MoReS$_{3}$Se in Cm, monoclinic, neutral missing S atom (site 3 of 6), periodic cell with 24 atoms; HSE06+D3(BJ); density of states within about 0.4 eV of the Fermi level: 0.273 states/eV per atom
L12 Ni$_{3}$Ge, Pd substitutional on Ge, site fraction 1/8; PBEsol; density of states within about 0.4 eV of the Fermi level: 1.006 states/eV per atom; spin polarisation near the Fermi level: -6.05 %; net spin moment of the cell: 1.405 μB; largest spin moment on one atom: 0.062 μB